DFT results

We ran GGA-PBE on Ag2Sr in Imma ((001) biaxial strain, ε∥ = +3%, ε⊥ = 0) and found that its DOS within ~0.2 eV of EF is 0.389 states/eV per atom and its average in-plane stress (σxx + σyy)/2 (tensile > 0) is 2.173 GPa.